Crystal, Symmetry, Case, Theory, Remark, Result
amorphous indium-zinc oxide (1:2 In:Zn), -, "Zn atom (bonded to 5 O; 2.48 Å from the defect) at two interstitial H from a split H2 (charge 0; as one H on metal and a hydroxyl; the metals nearest to either H are Zn at 1.6 Å, Zn at 2.4 Å, Zn at 2.4 Å, Zn at 2.5 Å and In at 2.6 Å)", HSE06 on r2SCAN geometries, such values missed their lab check; a learned potential made the glass, quadrupole coupling C_Q of ⁶⁷Zn 22.2 MHz
Al3V, I4/mmm, "D022 structure, in tension along [110], other stresses relaxed", DFT-PBEsol, not checked against measurements, engineering tensile strain at the peak stress 17.5 %
TaC, Fm-3m, "free-standing 1.74 nm thick (110) film, 11 atomic layers, 300 K, current along [001]", PBEsol on rescaled r2SCAN geometries, not checked against measurements, ballistic conductance per width 17.6 G₀/nm; ballistic conductance per cross-sectional area 0.789 ×10¹⁵ S/m²; ratio to the bulk's ballistic conductance per area 0.830; ratio to the bulk's conductivity (at the same constant relaxation time) 0.637
Ni impurity at the Σ5 (210)[001] symmetric tilt grain boundary in face-centered cubic Al, -, one solute atom per 0.89 nm², RPBE, the same calculation in r2SCAN missed its lab check; may depend on the cell's size, segregation energy from a substitutional site in bulk Al (negative if bound) (most stable site) -0.85 eV
monoclinic HfO2, P21/c, "W–Sc defect pair (W_Hf–Sc_Hf), charge 0, spin 1/2, about C1 symmetry, nucleus: Hf with 7 O at 2.04 to 2.23 Å, 3.42 Å from the atom with the most spin", DD-PBE0 on HSE06 geometries, hardly checked against measurements for such a metal; the isotropic part lacks core polarization, isotropic ¹⁷⁷Hf hyperfine coupling a 25.1 MHz; axial ¹⁷⁷Hf hyperfine coupling b (A∥ = a + 2b) 0.94 MHz
"OH-covered bixbyite In2O3(111), bridging OH site density 3.4 per nm²", -, "reaction O-H* + SiH2(NEt2)2 → O-SiH2(NEt2)* + HNEt2 (first ligand exchange), 1.78 nm² cell", RPBE//r2SCAN+rVV10, r2SCAN+rVV10 missed its lab check on barriers; no saddle was found; the barrier from the intact adsorbed state is unknown, "overall barrier (largest rise from any state to a later one, desorption included) 0.93 eV"
reaction SiCl4* → SiCl3* + Cl* on Ru/Si-terminated CsCl-type RuSi(110) with 3.1 PF3 per nm² preadsorbed, -, 0.97 nm² cell, harmonic transition-state theory on r2SCAN+rVV10//rev-vdW-DF2, "the same calculation in rev-vdW-DF2 missed its lab check on clean surfaces' barriers; DFT didn't follow the whole path; may be too fast, as any rise to the separated fragments isn't counted", "log10 of the forward rate constant in s⁻¹ (200 °C) 0.3; log10 of the forward rate constant in s⁻¹ (300 °C) 2.4; log10 of the forward rate constant in s⁻¹ (400 °C) 3.8; log10 of the reaction probability per collision from the gas (300 °C, if the layer doesn't block it) -8.1"
"SnO2 (tetragonal, P42/mnm) with 3.12% Se occupancy of the O site (1.7×10²¹ cm⁻³)", -, "periodic array of neutral dopants, at the undoped r2SCAN lattice, site symmetry m, no spin-orbit coupling", DFT-r2SCAN, "not checked against measurements; another form is close in energy, and other methods may prefer it", shift of the valence band edge on doping (aligned at the host's cores) -0.146 eV; spectral weight kept by the valence band edge 78 %; share of the valence band edge on Se 2.3 %; shift of the conduction band edge on doping (aligned at the host's cores) 0.185 eV; spectral weight kept by the conduction band edge 93 %; share of the conduction band edge on Se 3.7 %
amorphous In-Zn oxide (In:Zn = 2:1), -, "O atom (bonded to 3 In and 1 Zn; 2.87 Å from the defect) at interstitial H (charge -1; as H on metal; nearest metals Zn at 1.7 Å, In at 2.1 Å, In at 2.2 Å, In at 3.0 Å and In at 3.0 Å)", LAK on r2SCAN geometries, such values missed their lab check; a learned potential made the glass; usually not the lowest form at this charge, quadrupole coupling C_Q of ¹⁷O -1.74 MHz
fluorinated ZnO(10-10) (wurtzite) with F at 11.9 per nm², -, "F atom (bonded to 2 Zn of the surface; one of 3 alike) of reacted NF3 (split into NO (with O from the slab, with no bond to the surface) and 3 × F (on Zn)), coverage 0.75 per nm²", HSE06 ΔSCF on r2SCAN+rVV10 geometries, "its lab check passed, but had no case like this; the surface is metastable, as it has a lower form; other products may be lower", "core-level F 1s binding energy (from the vacuum level of the adsorbate-free surface, calibrated to one measured line) 691.49 eV"
CO adsorbed on the clean anatase TiO2(001) surface, -, "coverage 0.78 per nm², intact", rev-vdW-DF2//r2SCAN+rVV10, "the real surface's reconstruction is left out; the surface is metastable, as it has a lower form; a bond of the surface opens", adsorption energy (negative if bound) -1.32 eV
F/Si0.5Ge0.5(100)-(2×1) at a coverage of one F on each dimer atom, -, "etch step (*Ge)(*GeF)(*Si)SiF + F2(g) → (*GeF)(*Si)SiF2 + *GeF (F2 breaking the Si-Ge back bond), at the Si that starts bonded to F at 1.59, Si at 2.35, Ge at 2.39 and Ge at 2.47 Å, whose 2.39 Å bond breaks, 1.22 nm² cell", RPBE//r2SCAN+rVV10, not checked against measurements; one random arrangement of the alloy, reaction energy (from the separated reactants to the product) -5.53 eV